Simulation summary

Task: estimate the LC-ωPBE-D3(BJ)/SMD//B3LYP-D4 result for hydrolysis of the Si–Si bond in the SiGeSn cluster model Si(SiH3)(SnH3)(OH)-SiH3 in aqueous solution (microsolvated by 3 additional waters, in pure water, direct adduct-free channel) (remark: this method missed its lab check; the change with temperature is unreliable).
Answer: common logarithm of the transition-state theory (TST) rate per bond per second in pure water at 80 °C -7.7 and common logarithm of the transition-state theory (TST) rate per bond per second in pure water at 160 °C -5.5

Task: estimate the ωB97X-D3(BJ) result for gaseous Ta(NH2)⁻ (quartet, anion of: amidotantalum).
Answer: Ta–N separation 2.014 Å

Q: What does r2SCAN+rVV10 give for the band of the umbrella of SiH3 bonded to Si (one mode per cell) at the reacting site after the step Si2H6(g) → Si2H5* + H* (at two bonded surface atoms (bare Si and bare Si)) on H/Si(110) (H-capped everywhere but the reacting site) (1.3 nm² per periodic cell) (remark: the product may have lower forms)?
A: The harmonic frequency ω is 866 cm-1 and the harmonic vibrational frequency upon H-to-D isotopic substitution is 640 cm-1.

Q: What does r2SCAN+rVV10 give for the etch reaction InF3(s) + HI(g) → InF2I(g) + HF(g) of bulk InF3 (space group R-3c)?
A: The ΔE_overall per atom removed is 2.61 eV.

Task: estimate the optB88-vdW on rev-vdW-DF2 geometries result for an ordered monolayer of the amine C18H39N (R-NH2 → RNH2*, R = octadecyl) on bare Cu(100) (4.51 molecules per nm², 2 per cell) (remark: this kind of calculation missed its lab check; such changes were mostly too negative; noisy by about 0.05 eV).
Answer: work function shift ΔΦ on coating -2.67 eV

Task: estimate the r2SCAN meta-GGA result for an O vacancy in amorphous Ga2O3 (mean over samples) (remark: a learned potential made the glass; not checked against measurements).
Answer: long-range migration enthalpy E_m from the ground-state site, q = +2 1.70 eV

Task: estimate the r2SCAN meta-GGA result for an O atom (bonded to 3 In; 3.06 Å from the defect) at interstitial H (charge +1; as a hydroxyl; nearest metals In at 2.5 Å, In at 2.5 Å, In at 3.0 Å, In at 3.0 Å and In at 3.0 Å) in amorphous mixed oxide of indium, gallium and zinc in the atomic proportions 5:1:3 (remark: such values missed their lab check; a learned potential made the glass).
Answer: ¹⁷O quadrupole coupling constant (C_Q) 6.32 MHz and η (EFG) 0.50

Task: estimate the r2SCAN + Landauer transport result for S at an asymmetric GB (misorientation angle 70°, planes (10 -6 -4 1)/(8 -6 -2 -9)) in Ru (hcp) (minimum-energy arrangement found, solute density 1.99 atoms nm⁻²) (remark: this method missed its lab check on pure metals' clean boundaries; the solute changed the boundary's structure).
Answer: segregation-induced change in GB specific resistance 0.031 fΩ m², resistance-area product 0.790 fΩ m², average probability that an electron coming from the (10 -6 -4 1) grain is reflected 52.6 %, average probability that an electron coming from the (8 -6 -2 -9) grain is reflected 58.3 % and ballistic Landauer conductance per unit area 0.7023 ×10¹⁵ S/m²

Q: What does RPBE//rev-vdW-DF2 give for the reaction Al(C2H5)2(Cp)* → Al(C2H5)(Cp)* + C2H5* on Al/Ir-terminated IrAl(110)?
A: The activation energy (E_a) relative to the adsorbed reactant state is 0.43 eV and the apparent activation energy relative to the gas-phase reactant is -0.74 eV.

Q: What does r2SCAN meta-GGA give for an O atom (bonded to 2 In and 2 Zn at 1.96 to 2.26 Å) in amorphous In-Zn oxide (In:Zn = 1:2) (defect-free, quenched sample 2) (remark: such values missed their lab check; a learned potential made the glass)?
A: The ¹⁷O quadrupole coupling constant (C_Q) is -3.08 MHz and the η (EFG) is 0.68.

Q: What does rev-vdW-DF2 give for a single Ti-for-Ta substitution 1.3 Å under the terminating Al plane of Al3Ta(110) (remark: this method missed its lab check on pure metals)?
A: The ΔE_sub (Ti from Ti(s), Ta to Ta(s)) is -0.44 eV and the ΔE_seg (this site minus the equivalent site at 4.0 Å depth) is -0.10 eV.

Task: estimate the LAK on r2SCAN geometries result for an O atom (bonded to 3 In and 1 Zn; 2.90 Å from the defect) at an O vacancy holding one H (charge +1; as H on metal; the missing O was bonded to 3 In and 1 Ga; nearest metals In at 1.9 Å, In at 2.5 Å, In at 2.6 Å, Ga at 2.7 Å and Zn at 3.0 Å) in amorphous In-Ga-Zn oxide (In:Ga:Zn = 1:2:1) (remark: such values missed their lab check; a learned potential made the glass; includes a lasting rearrangement of the glass).
Answer: ¹⁷O quadrupole coupling constant (C_Q) 2.55 MHz